First-principles data

Formula & Symmetry & System & Functional & Remark & Result \\
\hline
Hf4RuRh3(100) surface & I4/mmm & 9.0 Å slab & HISS & - & electron work function 4.32 eV \\
stishovite (SiO2) & - & Na at the Si position (NaSi), doped with 6.25% sodium & DFT (PBEsol) & doubtful: the moment doesn't fit the electron count, so bands are partly filled on this k-mesh & total magnetic moment per cell 1.727 Bohr magnetons; maximum atom-resolved spin moment 0.194 Bohr magnetons \\
Mg2MnGaN4 & Pmn2_1 & neutral N vacancy (VN) (site 3 of 3), relative to the pure elements, supercell of 32 atoms & r²SCAN+rVV10 & - & formation energy E_f 2.18 eV \\
Cu2HgSnTe4 & I-42m & Mn substituting for Cu, 1 in 8 & PBEsol+DMFT & - & largest long-lived d-shell local moment in the paramagnetic state 4.786 Bohr magnetons; largest instantaneous d-shell magnetic moment 4.810 Bohr magnetons \\
Cd8SSeTe6 & R3m & neutral Cd self-interstitial (Cd(i)), supercell of 48 atoms & DFT (PBEsol) & - & calculated highest occupied to lowest unoccupied eigenvalue gap 0.000 eV \\
La3Ag2Al7 & R-3m & - & PET-OMAD-S (machine-learned potential) & - & bulk modulus 70 GPa \\
BiSbSeTe2 & Cm & - & r²SCAN+D3(BJ) & - & mean atomic volume 31.9 A^3/atom \\
Cd4Zn4SSe7 & Pm & Tl at the Cd position (TlCd) (site 4 of 4), 1 out of 8 & DFT (r2SCAN) & - & substitution energy 1.62 eV \\
UPd2Ge2 & I4/mmm & - & HSEsol & not the ground state & net spin moment 0.57 μB per atom \\
Ti2MoSb(110) surface & P4/mmm & 9.6 Å slab & HISS & - & calculated bandgap energy 0.00 eV \\
Nb4MoGe3(101) surface & I4/mcm & 11.3 Å slab & HISS & - & electron work function 4.06 eV \\
V5Al3 & I4/mmm & - & PET-OMAD-S (machine-learned potential) & - & ΔHf -0.14 eV/atom \\
Au2Cu3InSn6 & R-3 & neutral In-on-Au antisite defect (InAu), supercell of 24 atoms & optB86b-vdW & - & DOS within ~0.4 eV of EF 0.396 states/eV per atom \\
CoPtCuAl5(110) surface & P4mm & 6.0 Å slab & DFT (r2SCAN) & - & electron work function 4.66 eV \\
Ba2GeP2 & P2_1/c & Sn at the Ge position (SnGe), 1 out of 8 & optPBE-vdW & - & calculated maximum bandgap in the neighbourhood of the Fermi energy 0.613 eV; calculated highest occupied to lowest unoccupied eigenvalue gap 0.613 eV \\
TiIr2RhAl4(11-20) surface & R-3m & 10.7 Å slab & DFT (r2SCAN) & not the ground state & mean nearest-neighbour distance 2.526 Å; film thickness (nucleus to nucleus) 9.400 Å; closest atom–atom distance 2.429 Å \\
Rb2Mn3Se4 & Ibam & - & DFT (PBEsol) & not the ground state & calculated highest occupied to lowest unoccupied eigenvalue gap 0.141 eV \\
Fe12CoGe3 & Pm-3m & Si at the Ge position (SiGe), 1 out of 6 & PBEsol+DMFT & - & largest long-lived d-shell local moment in the paramagnetic state 2.253 Bohr magnetons; largest instantaneous d-shell magnetic moment 2.557 Bohr magnetons \\
W2TiSi2C5 & P3m1 & neutral Si vacancy (VSi) (site 1 of 2), supercell of 40 atoms & hybrid DFT (HSE06) & - & DOS within ~0.4 eV of EF 0.288 states/eV per atom \\
K2S2O5 & P2_1/m & neutral O vacancy (VO) (site 1 of 3), relative to the pure elements, supercell of 36 atoms & DFT (r2SCAN) & - & formation energy E_f 2.84 eV \\
NaMgLaWO6 & C2/m & - & hybrid DFT (HSE06) & - & calculated maximum bandgap in the neighbourhood of the Fermi energy 4.626 eV; calculated highest occupied to lowest unoccupied eigenvalue gap 4.626 eV \\
BaPt4Al4 & I4/m & - & hybrid DFT (HSE06) & doubtful: it includes the strain energy of another functional's geometry & ΔHf -1.08 eV/atom \\
TiPd2 & I4/mmm & In at the Ti position (InTi), 1 out of 9 & MS-PBEl & - & DOS within ~0.4 eV of EF 0.602 states/eV per atom \\
Rh7Pt5 & C2/m & - & TASK & - & DOS within ~0.4 eV of EF 1.448 states/eV per atom \\
Sc4SiS3 & I4/mmm & Te at the S position (TeS) (site 1 of 2), 1 out of 12 & SCAN+rVV10 & - & DOS within ~0.4 eV of EF 0.370 states/eV per atom \\
Na2TlPO4 & I-42m & (100) surface, 11.2 Å film & HISS+SOC & - & calculated bandgap energy 3.85 eV \\
BaRuPtO6 & P312 & - & DFT (r2SCAN) & - & length of lattice vector a 5.267 Å; unit cell dimension c 5.651 Å \\
SrCaCdP2 & Cmc2_1 & - & DFT (PBEsol) & - & ΔHf -0.96 eV/atom \\
ZrIr2Zn & Fm-3m & - & DFT (PBEsol) & - & DOS within ~0.2 eV of EF 0.118 states/eV per atom \\
SnSi7Ge8 & Pmm2 & neutral Si-on-Ge antisite defect (SiGe) (site 3 of 6), relative to the pure elements, supercell of 32 atoms & DFT (PBEsol) & - & formation energy E_f 0.01 eV \\
V5Mo & P-3m1 & - & MS-B86bl & - & DOS within ~0.4 eV of EF 1.396 states/eV per atom \\
Sr3Pd3Si & P-1 & - & DFT (PBEsol) & - & DOS within ~0.4 eV of EF 0.473 states/eV per atom \\